Calculated properties

Task: estimate the r2SCAN result for a dilute Zr impurity in B19 MoIr [Pmma, #51].
Answer: E_sol(Zr_Mo) -0.62 eV, ΔH_sol(Zr on Mo site) at saturation 0.92 eV and ΔV per Zr-for-Mo substitution 5.5 Å3

Q: What does r2SCAN+rVV10 give for Co₃O₂F₄ [P2₁/c, #14]?
A: The formation energy from the elements is -1.9 eV atom⁻¹.

Q: What does r2SCAN+rVV10 give for a (110)-oriented surface of Ti₂MoIr [Fm3̄m, #225]?
A: The E_surf is 3.0 J m⁻².

Task: estimate the r2SCAN result for a (103)-oriented surface of Sc₄Ir₃Zn [I4/mmm, #139].
Answer: E_surf 1.7 J m⁻²

Task: estimate the r2SCAN result for anticotunnite dimagnesium silicide.
Answer: average formation energy E_f for a vacancy set 1.20 eV

Q: What does r2SCANh give for ZnAlAsSe [R3m]?
A: The calculated minimum direct band gap is 2.55 eV, the calculated band gap with SOC is 2.45 eV, the mass density is 4.50 g/cm3 and the formation energy with respect to competing phases is 3 meV atom⁻¹.

Task: estimate the r2SCAN result for a (101̄)-oriented surface of WGeAs [C2/m, #12] (slab: large).
Answer: r²SCAN adsorption energy of F -0.53 eV

Task: estimate the PBEsol result for PbTe₂ [I4/mcm, #140].
Answer: bulk modulus 44 GPa